Within GGA-PBEsol, Ga2In3As2P3 [R3m] is found to have a single-crystal elastic constant C44 of 30.08 GPa, an isotropic Poisson ratio (VRH) of 0.281, an estimated Vickers hardness (empirical correlation) of 5.082 GPa, a polycrystalline longitudinal elastic wave velocity vl of 4.719 km/s, a polycrystalline shear wave velocity of 2.604 km/s and a Debye temperature from elastic wave velocities of 298.2 K.

Within PET-OMat-S (machine-learned potential), Al6BP7 [R3m] is found to have a single-crystal elastic constant C44 of 43.03 GPa, an isotropic Poisson ratio (VRH) of 0.268, an estimated Vickers hardness (empirical correlation) of 7.228 GPa, a polycrystalline longitudinal elastic wave velocity vl of 8.002 km/s, a polycrystalline shear wave velocity of 4.507 km/s and a Debye temperature from elastic wave velocities of 553.6 K.